r2SCAN gives HgCa₃F₈ (space group Pm3̄m) a d_NN(Ca–F) of 2.36 angstrom and a d_NN(Hg–F) of 2.40 angstrom.

r2SCAN gives Ga₃Ti₂Sc₄N₃ (space group C2/c) a d_NN(Ti–N) of 2.08 angstrom, a d_NN(Sc–N) of 2.22 angstrom and a distance between nearest gallium atoms of 2.69 angstrom.

r2SCAN predicts that RuCrV (space group Amm2) (remark: metallic, and in good metals electrons carry most of the heat) has a Pugh ratio (K/G) of 1.69, a v_l of 6.27 km/s, a sound velocity v_T (shear mode) of 3.61 km/s, a Debye sound velocity v_D of 4.00 km/s, a Debye temperature of 505 K and a lower limit of lattice thermal conductivity of 1.3 W m⁻¹ K⁻¹.

r2SCAN+rVV10 predicts that Na3CeSc3Se8 (space group R-3m) has an energy offset between the first and second valence bands of 0.00 eV.

r2SCAN predicts that Au₂LaSr (space group P4/mmm) has a computed band gap including spin-orbit coupling of 0.00 eV.

r2SCAN predicts that ScMnCu4In2 (space group P4/mmm) has a reflectance at a wavelength of 450 nm of 39 %, a reflectance at a wavelength of 550 nm of 48 %, a reflectance at a wavelength of 633 nm of 56 % and a reflectance at a wavelength of 650 nm of 58 %.

r2SCAN+rVV10 gives La4AsPTe2 (space group P2/m) a CIE L* of 58, an a* value of -7, a CIE b* of -3 and a C*_ab of 8.

r2SCAN gives Ga₂InPd₈ (space group Immm) a ρλ along the worst axis of 16.2 ×10⁻¹⁶ Ω m².

r2SCAN gives Pt₂Ca₂Si (space group Fdd2) a reflectance at a wavelength of 450 nm of 48 %, a reflectance at a wavelength of 550 nm of 52 %, a reflectance at a wavelength of 633 nm of 55 % and a reflectance at a wavelength of 650 nm of 56 %.

r2SCAN gives BiSn₆Ni (space group C2/m) a 6s-projected electron count per Bi site in the occupied bands of 1.8, a centroid of the occupied Bi 6s PDOS (E_F = 0) of -11.06 eV, a 6p-projected electron count per Bi site in the occupied bands of 3.2 and a centroid of the occupied Bi 6p PDOS (E_F = 0) of -3.00 eV.

r2SCAN gives La3NiRh (space group C2/m) a D(E_F) of 0.86 per eV per atom.

r2SCAN gives the 119Sn Mössbauer spectrum of IrSn (space group P6/mmm) an average isomer shift relative to CaSnO₃ or SnO₂ of 1.60 mm/s.

r2SCAN predicts that Zn₂Rh₅Y₂Sb (space group P4/mbm) has a ⟨q_Bader⟩(Y) of 1.75 e, a ⟨q_Bader⟩(Rh) of -0.78 e, a ⟨q_Bader⟩(Zn) of 0.06 e and a ⟨q_Bader⟩(Sb) of 0.26 e.

r2SCAN gives Hf2ZrNbN (space group P4/mmm) a CIE L* of 78, an a* value of 2, a CIE b* of 5 and a C*_ab of 5.

HSE06 predicts that TaBiCaO₅ (space group Pbca) has a computed VBM–CBM gap of 4.33 eV.

r2SCAN predicts that CdZnS2 (space group Cm) has a second-order elastic constant C44 of 30.3 GPa, a second-order elastic constant C55 of 26.4 GPa, a second-order elastic constant C66 of 17.9 GPa, a second-order elastic constant C15 of 3.2 GPa, a second-order elastic constant C25 of 7.9 GPa and a second-order elastic constant C35 of -11.7 GPa.